Q: What does PBEsol ΔSCF on r2SCAN+rVV10 geometries give for an N atom (in C2H6N; bonded to 2 C, and to Si of the surface) of reacted ZrCp(NMe2)3 (split into C9H17FN2Zr (with F from the slab, with no bond to the surface) and C2H6N (on Si)) on low-cristobalite SiO₂(101) with surface fluorine at an areal density of 4.9 nm⁻² (at a coverage of 0.61/nm²) (remark: its lab check passed, but had no case like this; other products may be lower)?
A: The N 1s BE (vs. E_vac of the adsorbate-free surface, one-point calibration to experiment) is 404.64 eV.